Calculations on ReWSe3Te (#156) with optB88-vdW yield an atomic volume of 22.3 Å3/atom.
With optB88-vdW, we obtain for La2PdIrMg4 (Amm2) (on the lattice of La2PdIrIn4) a DOS within ~0.2 eV of EF of 0.684 states/eV per atom.
Calculations on Cs2Li4Br5Cl (#121) (at 1.5 GPa) with LDA yield an atomic volume of 25.0 Å3/atom.
Calculations on Cu2CdSnSTe3 (Cm) (at 1.5 GPa) with TM (remark: doubtful: the gap is so narrow that the bands may be crossed or inverted) yield a calculated VBM–CBM gap of 0.13 eV.
Calculations on TlInSeBr6 (#82) with TM yield a calculated VBM–CBM gap of 1.43 eV.
With PBEsol, we obtain for ordered In0.5Al0.5BN2 (#82) (remark: without LO-TO splitting) a maximum zone-center phonon frequency (no LO-TO splitting) of 849 cm^-1.
Calculations on Mg2BiAsP2 (#1) with WC (remark: doubtful: it includes the strain energy of another functional's geometry) yield a heat of formation of -0.26 eV/atom.
With HSE06, we obtain for ordered Zn0.5Cd0.5SnP1.5As0.5 (#1) (-1% biaxial strain in the (001) plane) a calculated minimum direct band gap of 1.161 eV, a strain energy of 1.488 meV/atom and a mean in-plane stress (negative in compression) of -0.973 GPa.
Calculations on Ca5Bi2O2 (P4/mmm) with HISS+SOC yield a θD^el of 305.5 K.
With PBEsol, we obtain for Ti2AlN (#160) a room-temperature resistivity of 18.0 micro-ohm cm. In the lab, Ti2AlN (MAX phase, P63/mmc) shows a resistivity of 35.002 μΩ cm (polycrystal, conductivity of a pellet).
With SG4, we obtain for Y3Sc2AlN6 (#65) a heat of formation of -1.55 eV/atom.
Calculations on Hf3TaC4 (I4/mmm) with r2SCAN yield a DOS within ~0.2 eV of EF of 0.177 states/eV per atom.
Calculations on TlLiCd3O4 (#8) with r2SCAN (remark: without LO-TO splitting) yield a maximum zone-center phonon frequency (no LO-TO splitting) of 537 cm^-1.
Calculations on RbH (P63/mmc) with r2SCAN+D4 yield a low-frequency dielectric constant of 6.7.
With MACE-MPA-0 (machine-learned potential), we obtain for ordered Cs0.5Na0.5InBr2 (#10) (remark: without LO-TO splitting) a maximum zone-center phonon frequency (no LO-TO splitting) of 124 cm^-1.
Calculations on Au2CdI4 (I-42m) with LDA+SOC yield a wavenumber of the lowest-lying optical phonon at the Brillouin zone centre (negative if imaginary) of 25.87 cm^-1.